OFR2 predicts that YSc2WHf3N8 [C2/m, monoclinic] (remark: doubtful: it includes the strain energy of another functional's geometry) has an energy of mixing ΔE_mix (reference states: Sc3WHf3N8 and Y3WHf3N8, both in space group R-3m) of 16.56 meV per atom.